3-atom Mo nanocluster on adsorbate-free beta-Si$_3$N$_4$(0001), lowest-lying isomer found, unreacted with the support by GGA-PBEsol (remark: the same calculation in r2SCAN+rVV10 missed its lab check; the intact adatom is only metastable; the surface is metastable, as it has a lower form) -> binding energy per atom against isolated adatoms (positive if bound) 0.20 eV
F/Au(111) with 6.9 F atoms nm⁻² adsorbed on the originally clean surface, lateral cell area of 0.87 nm² by r2SCAN+rVV10 (remark: a rebuilt layer, which a real surface needn't reach; this method missed its lab check on level shifts) -> work function 6.83 eV, change in work function from the unmodified surface 1.56 eV